Computed values

Crystal; Space group; Case; Method; Remark; Result
Sc3PdAl3Si2; P-62m; -; r2SCAN; -; volume 17.1 Å³ per atom
HfZr2NbN4; P3m1; -; PET-OMat-S (machine-learned potential); without LO-TO splitting; highest zone-center phonon 635 cm⁻¹
CaPdAgGa; R3m; with the lattice vectors of CaPdCuGa; WC; -; "density of states within about 0.2 eV of the Fermi level 0.476 states/eV per atom; mean Fermi velocity 7.131 10⁵ m/s"
ZrNbSn; I4/mmm; +3% biaxial strain in the (110) plane, other dimensions held; HSE06; -; "density of states within about 0.2 eV of the Fermi level 0.438 states/eV per atom; energy relative to the unstrained cell 39.06 meV/atom; mean in-plane stress, positive in tension 9.181 GPa"
Zr4W; I4/m; with the lattice vectors of Ta4W; HSE06; -; density of states within about 0.2 eV of the Fermi level 0.831 states/eV per atom
Ti3Au2Pb; P4/mmm; -; PBEsol; -; "density of states within about 0.4 eV of the Fermi level 1.140 states/eV per atom; spin polarisation near the Fermi level 3.02 %; highest zone-centre vibration of the computed cell 243.5 cm⁻¹; largest spin moment on one atom 0.641 μB"
Pd5SbGe; P4/mmm; -; PBEsol+DMFT; -; "largest lasting moment of a d shell in the paramagnet 0.020 μB; largest instantaneous moment of a d shell 0.712 μB; mass enhancement of the quasiparticles 1.030"
ordered Ta2.5Nb0.5Si; P-4m2; -; PBEsol; -; "density of states within about 0.4 eV of the Fermi level 0.944 states/eV per atom; highest zone-centre vibration of the computed cell 268.2 cm⁻¹"
ordered Ga0.5Al0.5BN2; R3m; +1% biaxial (0001) strain at constant perpendicular cell length; r2SCAN; -; theoretical smallest direct gap 4.043 eV
Cu3AsSe4; P-43m; 1.5 GPa; HSE06; -; volume 21.1 Å³ per atom
silver aluminum sulfide; P6_3/mmc; -; r2SCAN+D4; without LO-TO splitting; highest zone-center phonon 501 cm⁻¹
KRbTlI3; C2/c; -; SOGGA; -; volume 43.7 Å³ per atom
Cd3S2Se; Cmc21; -; HSE06; -; theoretical band gap 1.95 eV
Pb5Sn3; R3m; -; AM05; -; volume 40.0 Å³ per atom
Hf2H4Se3S; Cm; -; SevenNet-0+D3(BJ) (machine-learned potential); doubtful: it relaxed to a cell whose proportions differ from the given one's by over 8%; elastic Debye temperature 226.6 K
BaSrGa; F-43m; -; AM05; -; volume 40.8 Å³ per atom